crystal  space group  case  functional  distance between Ti and its closest neighboring atom at the core, charge -1 [Å]  Löwdin Q(Ti), core site, charge state -1 [e]  m_Hirshfeld(Ti) at the dislocation core, q = -1 [μ_B]  distance r from the core center, most stable site, charge state -1 [Å]  percentage excess in Voronoi volume, in the pristine core, at its preferred site in charge state -1 [%]
Ge  Fd-3m, #227  interstitial Ti at the perfect screw dislocation, Burgers vector 1/2⟨110⟩, line along ⟨110⟩, core structure: glide set, reconstructed with a double period, one defect per 16.1 Å of line  r2SCAN meta-GGA  2.43  0.80  0.41  3.5  1.8